First-principles data

We ran HSE06 hybrid DFT on the hydrogen–nitrogen complex (H_{i}–N_{i}) in GaN (gallium nitride) (in its lowest form at each charge) (remark: not checked against measurements) and found that its transition level above the valence band top at a hydrostatic volume change of -1.5% (+1/0) is 1.697 eV, its transition level above the valence band top at a hydrostatic volume change of +1.5% (+1/0) is 1.717 eV, its transition level above the valence band top at -2% biaxial strain in the (001) plane (+1/0) is 1.591 eV, its transition level above the valence band top at +2% biaxial strain in the (001) plane (+1/0) is 1.574 eV, its transition level above the valence band top at -1% strain under uniaxial stress along [100] in the most favourable orientation (+1/0) is 1.654 eV and its transition level above the valence band top at +1% strain under uniaxial stress along [100] in the most favourable orientation (+1/0) is 1.676 eV.

We ran rev-vdW-DF2 on Hf(NEtMe)4 adsorbed on bare TiN(100) (coverage 0.56 per nm², intact) (remark: the same calculation in r2SCAN+rVV10 missed its lab check) and found that its adsorption energy (negative if bound) is -2.28 eV.

We ran HSE06 on r2SCAN geometries on interstitial nitrogen atom at a 90° Shockley partial dislocation in Si (silicon) in Fd-3m (Burgers vector 1/6⟨112⟩, line along ⟨110⟩, glide plane (111), core structure: glide set, with the double-period reconstruction, one defect per 15.4 Å of line) (remark: the same calculation in r2SCAN missed its lab check) and found that its binding energy to the dislocation (positive if they attract, Fermi level 0.09 eV above the valence band) is 1.70 eV and its binding energy to the dislocation (positive if they attract, Fermi level 0.97 eV above the valence band) is 1.63 eV.

We ran rev-vdW-DF2 on N2H4 on ethylbenzene-modified Mo(110) (1.1 ethylbenzene molecules nm⁻²) (1.75 nm² cell, PhEt: ethylbenzene) (remark: this method missed its lab check on clean surfaces; the clean surface's cell may differ in width) and found that its change in adsorption energy from the clean surface (positive if weaker) is 0.19 eV.

When body-centred cubic molybdenum (110) substrate with a thin melt-quenched TiN coating (layer of 45 atoms per nm², mean of 2 samples, 112 Å² surface cell) is calculated with LAK + Boltzmann transport (remark: the same calculation in r2SCAN missed its lab check; a learned potential made the layer; so thin a layer can crystallize, which makes the result depend on the cell), the diffuseness 1 - p of electron scattering (share of drift momentum lost, 0 if specular) is 0.727, the added resistivity times thickness per surface of a thick film (averaged over current directions) is 7.91 μΩ cm nm, the added resistivity times thickness per surface of a thick film (current along [001]) is 9.31 μΩ cm nm and the added resistivity times thickness per surface of a thick film (current along [1-10]) is 6.52 μΩ cm nm.

When interstitial Cr in ZrO2 in P42/nmc is calculated with HSE06 hybrid DFT (remark: a lower state may be missing; less sure for a partly filled d or f shell; the host's gap may be too narrow; this method missed its lab check), the transition level above valence band (+3/+2) is 3.89 eV, the transition level below conduction band (+3/+2) is 1.84 eV, the transition level above valence band (+2/+1) is 4.23 eV, the transition level below conduction band (+2/+1) is 1.50 eV, the transition level above valence band (+1/0) is 5.06 eV and the transition level below conduction band (+1/0) is 0.67 eV.

When tetragonal (P42/nmc) HfO2 with Ti on 9.38% of the cation sites (stress-free, one quasi-random Hf29Ti3O64 cell) is calculated with HSE06 hybrid DFT (remark: not checked against measurements; the tetragonal cell is distorted, and is tetragonal only on average), the calculated band gap (counting any defect levels) is 5.19 eV.

We ran r2SCAN meta-GGA on the (111) CTB in C (carbon) in Fd-3m (under 2% tensile biaxial strain in the plane, repeated every 35 Å) (remark: not checked against measurements; a shift away from the gap comes only from the repetition) and found that its calculated band gap narrowing is -0.021 eV, its valence band edge relative to the perfect crystal's is 0.018 eV and its conduction band edge relative to the perfect crystal's is 0.039 eV.

When ZrO2:Gd (Pca2₁, 6.25% cation-site substitution, 1.56% of O sites vacant for charge balance) ((001) film at +2% biaxial strain, one quasi-random Zr30Gd2O63 cell, uniform polarization reversal with the polar and spacer layers swapping roles) is calculated with DFT-LDA (remark: not checked against measurements), the energy of the reversed state relative to the start, with the dopants left in place is 1.1 meV per formula unit and the spontaneous polarization (half the charge switched along c) is 44.6 μC/cm².

When the band of the Si-N stretch of NH2 bonded to Si (mixed with the motion of the slab's own bonds; 2 modes per cell) at the reacting site after the step N-H* + MoCl5 → N-MoCl4* + HCl on (0001)-oriented β-Si3N4 with 6.0 NH2 and 6.0 NH surface species per nm² (1.5 nm² cell) is calculated with rev-vdW-DF2 (remark: such values missed their lab check in r2SCAN+rVV10; the product may have lower forms), the harmonic wavenumber (intensity-weighted mean) is 844 cm-1.

We ran r2SCAN on r2SCAN+rVV10 geometries on a surface O atom (bonded to Si, and to Hf of the adsorbate; 0.3 Å below the adsorbate-free surface's top heavy atom) beside the adsorbed product of the step O-H* + HfBr4 → O-HfBr3* + HBr on (101) face of alpha-cristobalite SiO2 carrying 4.9 hydroxyls per square nanometre as single silanols (coverage 0.61 per nm²) (remark: the product may have lower forms) and found that its Bader charge of O (ground state) is -1.42 e and its Bader charge of O (with the core hole, counting its charge) is -0.82 e.

We ran LAK on r2SCAN geometries on an In atom (neighbours O at 2.13, 2.17, 2.18, 2.20, 2.21 and 2.58 Å; nearest metal Zn at 2.97 Å; 4.7 Å from the defect) at an O vacancy (charge +1; the missing O was bonded to 1 In and 2 Zn; nearest metals Zn at 1.7 Å, Zn at 1.9 Å, In at 2.1 Å, Zn at 3.4 Å and Zn at 3.5 Å) in amorphous indium-zinc oxide (1:1 In:Zn) (remark: not checked against measurements; a learned potential made the glass; the isotropic part lacks core polarization; this form is never the stable one in HSE06) and found that its isotropic ¹¹⁵In hyperfine coupling is 31.9 MHz, its principal ¹¹⁵In hyperfine value (smallest in size) is 30.9 MHz, its principal ¹¹⁵In hyperfine value (middle in size) is 31.6 MHz and its principal ¹¹⁵In hyperfine value (largest in size) is 33.2 MHz.

We ran r2SCAN meta-GGA on a freestanding 0.21-nm-thick (0001)-oriented thin film of VSi2 (vanadium disilicide) in P6222 (1 atomic layer) (remark: this method missed its lab check on elements' work functions; magnetic here, unlike the bulk, perhaps spuriously) and found that its work function is 4.67 eV.

When the gas-phase reaction CH3C(O)OH + Si(OH)(OSiH3)3 → H2O + Si(OSiH3)3(OC(O)(CH3)) (second reactant: a molecular model of a lone silanol; surface modeled: silica) is calculated with transition-state theory with Eckart tunneling on ωB97M-V//ωB97X-D3(BJ) (remark: not checked against measurements), the log10 of the reaction probability per collision (100 °C, high-pressure limit) is -12.4, the log10 of the reaction probability per collision (200 °C, high-pressure limit) is -11.5, the log10 of the reaction probability per collision (300 °C, high-pressure limit) is -10.9 and the log10 of the reaction probability per collision (400 °C, high-pressure limit) is -10.4.

We ran r2SCAN+rVV10 on P42/nmc tetragonal HfO2 containing 6.25% magnesium and 12.5% tantalum on the metal sites (stress-free, one quasi-random Hf26Ta4Mg2O64 cell) (remark: the tetragonal cell is distorted, and is tetragonal only on average) and found that its effective coordination number of Ta is 6.1, its mean bond length of Ta is 2.016 Å, its effective coordination number of Hf is 6.5, its mean bond length of Hf is 2.127 Å, its effective coordination number of Mg is 5.0 and its mean bond length of Mg is 2.065 Å.

When the gas-phase dissociative electron attachment e⁻ + Si(NMe2)2(OEt) → Si(NMe2)(OEt) + NMe2⁻ is calculated with ωB97M-V//ωB97X-D3(BJ) (remark: not checked against measurements), the thermochemical threshold energy at 0 K is 1.26 eV.